Calculated properties

* a-In-Zn-O (cation ratio In:Zn = 1:3), O atom (bonded to 4 Zn; 2.90 Å from the defect) at interstitial H (charge -1; as H on metal; nearest metals Zn at 1.7 Å, Zn at 1.7 Å, In at 2.6 Å, Zn at 2.8 Å and Zn at 3.0 Å): r²SCAN (remark: such values missed their lab check; a learned potential made the glass; usually not the lowest form at this charge; includes a lasting rearrangement of the glass) quadrupole coupling C_Q of ¹⁷O 1.32 MHz, field-gradient asymmetry η 0.38
* a-In-Ga-O (cation ratio In:Ga = 3:1), O atom (bonded to 3 In and 1 Ga; to 2 In and 1 Ga without the defect; 2.06 Å from the defect) at an O vacancy (charge +2; the missing O was bonded to 2 In and 2 Ga; nearest metals In at 2.2 Å, Ga at 2.4 Å, In at 2.5 Å, Ga at 2.6 Å and Ga at 3.4 Å): r²SCAN (remark: such values missed their lab check; a learned potential made the glass; includes a lasting rearrangement of the glass) quadrupole coupling C_Q of ¹⁷O 3.50 MHz, field-gradient asymmetry η 0.55
* amorphous In-Ga-Zn-O (In:Ga:Zn = 1:1:2), O atom (bonded to 1 In, 2 Ga and 1 Zn at 1.86 to 2.39 Å), quenched, defect-free, sample ID 1: LAK on r2SCAN geometries (remark: such values missed their lab check; a learned potential made the glass) quadrupole coupling C_Q of ¹⁷O -2.51 MHz
* am-In2O3, O atom (bonded to 4 In; 3.53 Å from the defect) at an O vacancy (charge +2; the missing O was bonded to 4 In; nearest metals In at 1.9 Å, In at 2.3 Å, In at 2.6 Å, In at 2.8 Å and In at 3.0 Å): r²SCAN (remark: such values missed their lab check; a learned potential made the glass) quadrupole coupling C_Q of ¹⁷O -2.03 MHz, field-gradient asymmetry η 0.30
* a-Ga-Zn-O (cation ratio Ga:Zn = 2:1), O atom (bonded to 2 Ga and 1 Zn at 1.80 to 1.98 Å), quenched, defect-free, sample ID 1: r²SCAN (remark: such values missed their lab check; a learned potential made the glass; the sign means little, as η is near 1) quadrupole coupling C_Q of ¹⁷O 4.83 MHz, field-gradient asymmetry η 0.96
* amorphous InGaZnO4 of low density (5.53 g/cm³), O atom (bonded to 3 Ga; 2.82 Å from the defect) at an O vacancy holding one H (charge -1; as H on metal; the missing O was bonded to 3 In and 1 Ga; nearest metals Ga at 1.9 Å, In at 2.6 Å, In at 2.7 Å, In at 3.1 Å and Ga at 3.2 Å): r²SCAN (remark: such values missed their lab check; a learned potential made the glass; metals trap two of the electrons, and in HSE06 such forms are almost never as stable as charge +1; includes a lasting rearrangement of the glass) quadrupole coupling C_Q of ¹⁷O 5.81 MHz, field-gradient asymmetry η 0.35
* a-In-Ga-O (cation ratio In:Ga = 1:1), O atom (bonded to 1 In and 2 Ga; 2.89 Å from the defect) at interstitial H (charge -1; as H on metal; nearest metals In at 1.7 Å, In at 2.0 Å, Ga at 3.2 Å, Ga at 3.5 Å and In at 3.5 Å): r²SCAN (remark: such values missed their lab check; a learned potential made the glass; usually not the lowest form at this charge; includes a lasting rearrangement of the glass) quadrupole coupling C_Q of ¹⁷O 4.50 MHz, field-gradient asymmetry η 0.47
* amorphous In-Ga-Zn-O (In:Ga:Zn = 4:2:3), O atom (bonded to 1 In, 1 Ga and 2 Zn; 3.52 Å from the defect) at an O vacancy (charge +2; the missing O was bonded to 3 In and 1 Ga; nearest metals In at 2.0 Å, In at 2.4 Å, In at 2.7 Å, Ga at 2.9 Å and In at 3.2 Å): LAK on r2SCAN geometries (remark: such values missed their lab check; a learned potential made the glass) quadrupole coupling C_Q of ¹⁷O -2.74 MHz
* amorphous In-Ga-Zn oxide (In:Ga:Zn = 2:3:1), O atom (bonded to 2 In and 2 Ga at 1.91 to 2.36 Å), defect-free, quenched sample 2: r2SCAN with semicore states (remark: such values missed their lab check; a learned potential made the glass) quadrupole coupling C_Q of ¹⁷O 3.28 MHz
* a-In-Zn-O (cation ratio In:Zn = 5:1), O atom (bonded to 2 In and 1 Zn; to 3 In and 1 Zn without the defect; 3.38 Å from the defect) at an O vacancy (charge 0; the missing O was bonded to 4 In; nearest metals In at 2.0 Å, In at 2.1 Å, In at 2.3 Å, In at 2.4 Å and In at 3.5 Å): r²SCAN (remark: such values missed their lab check; a learned potential made the glass; it may ionize in a larger cell) quadrupole coupling C_Q of ¹⁷O 4.07 MHz, field-gradient asymmetry η 0.36
* amorphous In-Ga-Zn-O (In:Ga:Zn = 2:1:1), O atom (bonded to 1 In, 1 Ga and 1 Zn; 3.97 Å from the defect) at interstitial H (charge +1; as a hydroxyl; nearest metals Zn at 2.2 Å, Ga at 2.4 Å, Zn at 2.4 Å, In at 2.6 Å and In at 2.8 Å): LAK on r2SCAN geometries (remark: such values missed their lab check; a learned potential made the glass) quadrupole coupling C_Q of ¹⁷O 4.16 MHz
* amorphous In-Ga-Zn oxide (In:Ga:Zn = 3:1:1), O atom (bonded to 1 In, 1 Ga and 1 Zn; 3.16 Å from the defect) at an O vacancy holding two H (charge +2; as one H on metal and a hydroxyl; the missing O was bonded to 1 In and 3 Zn; nearest metals In at 2.0 Å, Zn at 2.1 Å, Zn at 2.3 Å, Zn at 2.8 Å and Zn at 3.1 Å): HSE06 on r2SCAN geometries (remark: such values missed their lab check; a learned potential made the glass) quadrupole coupling C_Q of ¹⁷O 4.74 MHz
* amorphous In-Ga-Zn-O (In:Ga:Zn = 2:1:2), O atom (bonded to 2 In and 2 Zn; 3.14 Å from the defect) at interstitial H (charge -1; as a hydroxyl; nearest metals Zn at 2.5 Å, In at 2.7 Å, Ga at 2.7 Å, Ga at 2.9 Å and Ga at 3.0 Å): r²SCAN (remark: such values missed their lab check; a learned potential made the glass; it may ionize in a larger cell; metals trap two of the electrons, and in HSE06 such forms are almost never as stable as charge +1; includes a lasting rearrangement of the glass) quadrupole coupling C_Q of ¹⁷O 2.37 MHz, field-gradient asymmetry η 0.42
* amorphous In-Ga-Zn-O (In:Ga:Zn = 2:1:3), O atom (bonded to 2 In and 1 Ga; 3.93 Å from the defect) at interstitial H (charge -1; as a hydroxyl; nearest metals In at 2.5 Å, Zn at 2.7 Å, In at 2.8 Å, In at 2.8 Å and In at 3.1 Å): LAK on r2SCAN geometries (remark: such values missed their lab check; a learned potential made the glass; it may ionize in a larger cell; metals trap two of the electrons, and in HSE06 such forms are almost never as stable as charge +1; includes a lasting rearrangement of the glass) quadrupole coupling C_Q of ¹⁷O 5.10 MHz
* amorphous In-Ga-Zn oxide (In:Ga:Zn = 3:1:2), O atom (bonded to 1 In, 1 Ga and 1 Zn; 2.50 Å from the defect) at interstitial H (charge +1; as a hydroxyl; nearest metals Zn at 2.2 Å, Ga at 2.5 Å, In at 2.6 Å, In at 2.9 Å and In at 2.9 Å): r²SCAN (remark: such values missed their lab check; a learned potential made the glass) quadrupole coupling C_Q of ¹⁷O 5.12 MHz, field-gradient asymmetry η 0.61
* amorphous In-Ga-Zn-O (In:Ga:Zn = 2:2:1), O atom (bonded to 2 In and 2 Zn at 1.98 to 2.18 Å), quenched, defect-free, sample ID 8: r2SCAN with semicore states (remark: such values missed their lab check; a learned potential made the glass) quadrupole coupling C_Q of ¹⁷O 3.08 MHz
* amorphous In-Ga-Zn oxide (In:Ga:Zn = 4:1:1), O atom (neighbours In at 2.11 Å (which has 5 O), In at 2.12 Å (5 O), In at 2.13 Å (6 O), Zn at 2.15 Å (4 O); 2.58 Å from the defect) at an O vacancy holding one H (charge +1; as H on metal; the missing O was bonded to 3 In and 1 Zn; nearest metals Zn at 1.9 Å, In at 2.1 Å, In at 2.2 Å, In at 2.4 Å and In at 3.6 Å): LAK on r2SCAN geometries (remark: such values missed their lab check; a learned potential made the glass) quadrupole coupling C_Q of ¹⁷O 2.85 MHz, field-gradient asymmetry η 0.59
* am-Ga2O3, O atom (bonded to 3 Ga at 1.85 to 2.17 Å), quenched, defect-free, sample ID 4: LAK on r2SCAN geometries (remark: such values missed their lab check; a learned potential made the glass) quadrupole coupling C_Q of ¹⁷O 5.40 MHz
* amorphous In-Zn oxide (In:Zn = 1:1), O atom (bonded to 4 In; 2.75 Å from the defect) at interstitial H (charge -1; as H on metal; nearest metals In at 1.8 Å, Zn at 1.9 Å, In at 2.5 Å, In at 2.8 Å and Zn at 2.8 Å): LAK on r2SCAN geometries (remark: such values missed their lab check; a learned potential made the glass; usually not the lowest form at this charge) quadrupole coupling C_Q of ¹⁷O -2.09 MHz
* amorphous In-Ga-Zn-O (In:Ga:Zn = 5:1:6), O atom (bonded to 1 In and 3 Zn; 2.89 Å from the defect) at an O vacancy (charge +2; the missing O was bonded to 1 In, 1 Ga and 2 Zn; nearest metals In at 2.2 Å, Zn at 2.6 Å, Zn at 2.8 Å, Ga at 2.9 Å and Zn at 3.0 Å): r²SCAN (remark: such values missed their lab check; a learned potential made the glass; the structure isn't a minimum in HSE06) quadrupole coupling C_Q of ¹⁷O -1.81 MHz, field-gradient asymmetry η 0.41
* amorphous In-Ga-Zn-O (In:Ga:Zn = 1:4:1), O atom (bonded to 2 Ga and 1 Zn at 1.84 to 2.01 Å), quenched, defect-free, sample ID 2: r²SCAN (remark: such values missed their lab check; a learned potential made the glass) quadrupole coupling C_Q of ¹⁷O 5.34 MHz, field-gradient asymmetry η 0.63
* amorphous In-Ga-Zn oxide (In:Ga:Zn = 1:3:2), O atom (bonded to 3 In and 1 Zn; 3.78 Å from the defect) at interstitial H (charge -1; as H on metal; nearest metals Zn at 1.8 Å, In at 1.9 Å, Ga at 2.7 Å, In at 3.2 Å and Ga at 3.2 Å): r²SCAN (remark: such values missed their lab check; a learned potential made the glass; usually not the lowest form at this charge) quadrupole coupling C_Q of ¹⁷O 2.58 MHz, field-gradient asymmetry η 0.74
* amorphous Ga-Zn oxide (Ga:Zn = 5:1), O atom (neighbours Ga at 1.84 Å (which has 4 O), Ga at 1.88 Å (4 O), Ga at 1.90 Å (5 O); 2.46 Å from the defect) at interstitial H (charge -1; as H on metal; nearest metals Ga at 1.6 Å, Ga at 2.1 Å, Ga at 3.0 Å, Ga at 3.1 Å and Zn at 3.3 Å): HSE06 on r2SCAN geometries (remark: such values missed their lab check; a learned potential made the glass; usually not the lowest form at this charge; includes a lasting rearrangement of the glass) quadrupole coupling C_Q of ¹⁷O 5.91 MHz, field-gradient asymmetry η 0.32
* amorphous In-Ga-Zn oxide (In:Ga:Zn = 1:1:4), O atom (bonded to 1 In, 1 Ga and 2 Zn; 3.66 Å from the defect) at interstitial H (charge -1; as a hydroxyl; nearest metals Ga at 2.5 Å, Zn at 2.7 Å, In at 2.8 Å, Ga at 3.4 Å and Zn at 3.6 Å): HSE06 on r2SCAN geometries (remark: such values missed their lab check; a learned potential made the glass; metals trap two of the electrons, and in HSE06 such forms are almost never as stable as charge +1; includes a lasting rearrangement of the glass) quadrupole coupling C_Q of ¹⁷O -2.63 MHz